Computed values

[r2SCAN+rVV10] orthorhombic CuGdSrTe2Se in No. 63: Te 5s-band center vs. VBM (occupied states) = -10.85 eV, tellurium 5p occupation number per atom = 4.9, Te 5p-band center vs. VBM (occupied states) = -2.38 eV, selenium 4p occupation number per atom = 4.9, Se 4p-band center vs. VBM (occupied states) = -3.29 eV
[r2SCAN+rVV10] trigonal CdBi4Se7 in No. 164: Se 4p-band center vs. VBM (occupied states) = -2.46 eV
[r2SCAN+rVV10] CsLaCdSe3 in Cmcm: Cd 4d-band center vs. VBM (occupied states) = -7.84 eV, selenium 4p occupation number per atom = 4.9, Se 4p-band center vs. VBM (occupied states) = -1.27 eV
[r2SCAN+rVV10] orthorhombic NpBr2Cl3 in No. 44: Cl 3p-band center vs. VBM (occupied states) = -2.11 eV
[r2SCAN+rVV10] orthorhombic Ga4AgTe7 in No. 31: Te 5s-band center vs. VBM (occupied states) = -10.92 eV, tellurium 5p occupation number per atom = 4.2, Te 5p-band center vs. VBM (occupied states) = -2.40 eV
[r2SCAN+rVV10] triclinic NpI2Cl5 in No. 2: Cl 3p-band center vs. VBM (occupied states) = -2.32 eV
[r2SCAN+rVV10] tetragonal Sn2CdBeAs4 in No. 82: As 4s-band center vs. VBM (occupied states) = -10.98 eV, arsenic 4p occupation number per atom = 3.8, As 4p-band center vs. VBM (occupied states) = -2.84 eV
[r2SCAN meta-GGA] Be2Sn2As3P in C2: As 4p-band center vs. VBM (occupied states) = -2.97 eV, phosphorus 3p occupation number per atom = 3.6, P 3p-band center vs. VBM (occupied states) = -3.26 eV
[r2SCAN+rVV10] La3AgSnSe7 in P63: Sn 5s-band center vs. VBM (occupied states) = -8.05 eV, tin 5p occupation number per atom = 2.1, selenium 4p occupation number per atom = 4.6, Se 4p-band center vs. VBM (occupied states) = -2.13 eV
[r2SCAN+U+rVV10] trigonal CrTl2LiCl6 in No. 164: Cl 3p-band center vs. VBM (occupied states) = -1.76 eV
[r2SCAN+U+rVV10] monoclinic VMnTlCl6 in No. 5: V 3d-band center vs. VBM (occupied states) = -2.09 eV, chlorine 3p occupation number per atom = 5.5, Cl 3p-band center vs. VBM (occupied states) = -2.73 eV
[r2SCAN+rVV10] K3SbS4 in Cmc21: S 3p-band center vs. VBM (occupied states) = -1.21 eV
[r2SCAN meta-GGA] monoclinic Cu2B2Se3S in No. 5: S 3p-band center vs. VBM (occupied states) = -5.35 eV
[r2SCAN+rVV10] monoclinic ThCu2Sr2Se5 in No. 12: Se 4p-band center vs. VBM (occupied states) = -2.85 eV
[r2SCAN+rVV10] RbGeBr3 in Pna21: Br 4p-band center vs. VBM (occupied states) = -2.80 eV
[r2SCAN+rVV10] orthorhombic NaGe3As3 in No. 26: As 4p-band center vs. VBM (occupied states) = -2.83 eV
[r2SCAN+rVV10] monoclinic NpK3Sb2Te6 in No. 12: Sb 5s-band center vs. VBM (occupied states) = -8.49 eV, antimony 5p occupation number per atom = 2.6, tellurium 5s occupation number per atom = 1.8, Te 5s-band center vs. VBM (occupied states) = -10.53 eV, tellurium 5p occupation number per atom = 4.7, Te 5p-band center vs. VBM (occupied states) = -1.94 eV
[r2SCAN+rVV10] monoclinic Na2Rb2GeS4 in No. 15: S 3p-band center vs. VBM (occupied states) = -1.29 eV
[r2SCAN+U+rVV10] monoclinic CrGdI6 in No. 5: I 5p-band center vs. VBM (occupied states) = -1.71 eV
[r2SCAN+rVV10] orthorhombic Mg3Rb2GeP4 in No. 21: P 3p-band center vs. VBM (occupied states) = -1.77 eV
[r2SCAN meta-GGA] orthorhombic PuCuNaS3 in No. 63: S 3p-band center vs. VBM (occupied states) = -2.89 eV
[r2SCAN meta-GGA] monoclinic AgLiSb2Se4 in No. 10: Se 4p-band center vs. VBM (occupied states) = -3.33 eV
[r2SCAN meta-GGA] CuCrHfS4 in Imma: S 3p-band center vs. VBM (occupied states) = -3.62 eV
[r2SCAN+rVV10] orthorhombic In2Ba3As4 in No. 58: As 4s-band center vs. VBM (occupied states) = -9.87 eV, arsenic 4p occupation number per atom = 4.4, As 4p-band center vs. VBM (occupied states) = -1.68 eV
[r2SCAN+rVV10] trigonal Eu2Cs3Cl9 in No. 164: Cl 3p-band center vs. VBM (occupied states) = -1.29 eV
[r2SCAN+rVV10] monoclinic CeLi2Rb2Te4 in No. 12: Te 5s-band center vs. VBM (occupied states) = -9.58 eV, tellurium 5p occupation number per atom = 4.8, Te 5p-band center vs. VBM (occupied states) = -1.17 eV
[r2SCAN+rVV10] tetragonal In5I4Cl in No. 79: Cl 3p-band center vs. VBM (occupied states) = -3.22 eV
[r2SCAN+rVV10] Rb3InP2 in P-1: P 3p-band center vs. VBM (occupied states) = -1.31 eV
[r2SCAN+rVV10] orthorhombic PaAgRbTe3 in No. 63: Pa 5f-band center vs. VBM (occupied states) = -0.68 eV, tellurium 5s occupation number per atom = 1.7, Te 5s-band center vs. VBM (occupied states) = -11.03 eV, tellurium 5p occupation number per atom = 4.6, Te 5p-band center vs. VBM (occupied states) = -2.50 eV
[r2SCAN+rVV10] tetragonal Tl2CsBr2Cl in No. 139: Br 4p-band center vs. VBM (occupied states) = -1.64 eV, chlorine 3p occupation number per atom = 5.7, Cl 3p-band center vs. VBM (occupied states) = -1.77 eV
[r2SCAN+rVV10] orthorhombic PuCuCsSe3 in No. 63: Pu 5f-band center vs. VBM (occupied states) = -1.38 eV, selenium 4p occupation number per atom = 4.6, Se 4p-band center vs. VBM (occupied states) = -2.44 eV
[r2SCAN+rVV10] BaSb2Se4 in Cc: Se 4p-band center vs. VBM (occupied states) = -2.13 eV